Simulation summary

rev-vdW-DF2 gives an ordered monolayer of the carboxylic acid C9H18O2 (R-COOH → RCOO* + H*, R = octyl, H* on a surface anion) on bare (001)-oriented monoclinic WO3 surface (packing density 1.84 molecules/nm², 1 per supercell) (remark: not checked against measurements; protons moved, so the layer isn't quite the equation's product) an average reaction energy per adsorbate (uncoated surface and gas as reference, negative = favourable) of -1.79 eV and a ΔE_rxn per unit area (vs uncoated surface + gas, negative if exothermic) of -3.3 eV/nm². r2SCAN+rVV10 on rev-vdW-DF2 geometries predicts that an ordered monolayer of the carboxylic acid C12H24O2 (R-COOH → RCOO* + ½ H2, R = undecyl) on clean copper (111) surface (packing density 4.55 molecules/nm², 1 per supercell) (remark: not checked against measurements) has an average reaction energy per adsorbate (uncoated surface and gas as reference, negative = favourable) of -1.67 eV and a bare-surface work function Φ0 of 4.94 eV.